Computed values

With PBE, we obtain for MgY4ScOs2 in R-3m a ΔH<sub>f</sub> of -0.06 eV per atom. With PBE+D3(BJ), we obtain for monoclinic ordered Mg<sub>0.5</sub>Cd<sub>0.5</sub>S<sub>5</sub> in C2/m a calculated smallest valence-to-conduction band gap at the same k-point of 0.894 eV.